DFT results

Compound; Case; Method; Remark; low-frequency dielectric constant for E ⊥ c, clamped cell; εzz (static, z ∥ c) at constant strain
wurtzite Zn0.67Mg0.33O with yttrium substituted on 4.17% of cation sites and a compensating cation-vacancy concentration of 2.08% of cation sites; stress-free, one quasi-random Zn29Mg16Y2O48 cell; HSE06; not checked against measurements; 7.13; 9.33
wurtzite AlN with Ca on 25% of the cation sites and Ge on 25% of the cation sites; stress-free, one quasi-random Al24Ca12Ge12N48 cell; PBEsol; -; 10.87; 12.12
wz-AlN with a cation-site Sc concentration of 16.7%; (0001) film at -3% biaxial strain, one quasi-random Al40Sc8N48 cell; r2SCAN; not checked against measurements; 8.33; 9.92
wurtzite Al0.75Sc0.25N with B on 12.5% of the cation sites; stress-free, one quasi-random Al30Sc12B6N48 cell; PBEsol; -; 11.52; 15.20
wurtzite GaN with Lu on 8.33% of the cation sites; stress-free, one quasi-random Ga44Lu4N48 cell; LDA; not checked against measurements; 10.01; 11.28
wurtzite Al0.67Sc0.33N with Zn on 2.08% of the cation sites and Si on 2.08% of the cation sites; stress-free, one quasi-random Al30Sc16SiZnN48 cell; LDA; -; 9.86; 14.08
wurtzite Al0.67Sc0.33N with Ga on 50% of the cation sites; stress-free, one quasi-random Ga24Sc16Al8N48 cell; HSE06; -; 10.01; 12.62
(Mg, W)-codoped w-AlN with Mg on 25% and W on 8.33% of cation sites; stress-free, one quasi-random Al32Mg12W4N48 cell; HSE06; -; 9.26; 11.38
(In, Gd)-codoped w-AlN with In on 16.7% and Gd on 16.7% of cation sites; stress-free, one quasi-random Al32In8Gd8N48 cell; LDA; -; 10.32; 12.21
wurtzite Al0.67Sc0.33N with B on 4.17% of the cation sites; stress-free, one quasi-random Al30Sc16B2N48 cell; r2SCAN; -; 9.80; 14.81
(Ca, Si)-codoped w-AlN with Ca on 8.33% and Si on 8.33% of cation sites; (0001) film at +3% biaxial strain, one quasi-random Al40Ca4Si4N48 cell; PBEsol; not checked against measurements; 9.66; 11.30
(Mg, W)-codoped w-GaN with Mg on 25% and W on 8.33% of cation sites; stress-free, one quasi-random Ga32Mg12W4N48 cell; r²SCAN+rVV10; not checked against measurements; 11.16; 12.42
wz-AlN with a cation-site In concentration of 16.7%; (0001) film at +1% biaxial strain, one quasi-random Al40In8N48 cell; r²SCAN+rVV10; not checked against measurements; 8.60; 9.98
wz-GaN with a cation-site Dy concentration of 33.3%; stress-free, one quasi-random Ga32Dy16N48 cell; LDA; not checked against measurements; 11.68; 14.72
wurtzite AlN with Sr on 4.17% of the cation sites and Ti on 4.17% of the cation sites; stress-free, one quasi-random Al44Sr2Ti2N48 cell; r2SCAN; -; 8.52; 10.80
wz-AlN with a cation-site Lu concentration of 4.17%; stress-free, one quasi-random Al46Lu2N48 cell; r²SCAN+rVV10; -; 7.97; 9.47
(Be, Si)-codoped w-AlN with Be on 8.33% and Si on 8.33% of cation sites; stress-free, one quasi-random Al40Be4Si4N48 cell; LDA; -; 8.43; 10.08
wurtzite AlN with silicon substituted on 6.25% of cation sites and a compensating cation-vacancy concentration of 2.08% of cation sites; (0001) film at -2% biaxial strain, one quasi-random Al44Si3N48 cell; PBEsol; not checked against measurements; 8.18; 9.60
ZnO in the wurtzite structure; (0001) film at 0% biaxial strain; LDA; not checked against measurements; 9.37; 10.11
(Zn, Sn)-codoped w-AlN with Zn on 4.17% and Sn on 4.17% of cation sites; stress-free, one quasi-random Al44Zn2Sn2N48 cell; LDA; -; 8.37; 9.90
wurtzite Al0.67Sc0.33N with hafnium substituted on 6.25% of cation sites and a compensating cation-vacancy concentration of 2.08% of cation sites; stress-free, one quasi-random Al28Sc16Hf3N48 cell; r²SCAN+rVV10; -; 9.77; 14.26
AlN in the wurtzite structure; (0001) film at +3% biaxial strain; r²SCAN+rVV10; not checked against measurements; 8.32; 9.77
wurtzite AlN with Zn on 25% of the cation sites and Hf on 25% of the cation sites; stress-free, one quasi-random Al24Zn12Hf12N48 cell; r²SCAN+rVV10; -; 10.31; 16.75
(Zn, Ti)-codoped w-AlN with Zn on 8.33% and Ti on 8.33% of cation sites; (0001) film at -1% biaxial strain, one quasi-random Al40Zn4Ti4N48 cell; LDA; not checked against measurements; 8.98; 11.57